{"formula": "Pd2CoIn", "sg": "P4/mmm", "xc": "MS1", "formation energy per atom [eV atom⁻¹]": -0.38}
{"formula": "orthorhombic AgAl₂Cu₂Pt₃", "sg": "Pmmm", "xc": "EAM (force field)", "remark": "doubtful: it relaxed to a cell whose proportions differ from the given one's by over 8%", "Voigt–Reuss–Hill shear modulus [GPa]": 58.28, "Hill-averaged Young's modulus [GPa]": 157.6, "Poisson's ratio from the Hill-averaged bulk and shear moduli": 0.352, "longitudinal sound velocity vl (polycrystalline) [km s⁻¹]": 4.484, "isotropic aggregate VS [km s⁻¹]": 2.140, "ΘD (elastic) [K]": 295.5}
{"formula": "rock-salt titanium monocarbide", "xc": "PET-OMat-S (machine-learned potential)", "remark": "without LO-TO splitting", "highest optical phonon frequency at Γ [cm⁻¹]": 467}
{"formula": "Ta4CoCu3Al4", "sg": "Amm2", "case": "at 10 GPa", "xc": "r2SCAN", "N(E) within ~0.4 eV of EF [states/eV per atom]": 0.656}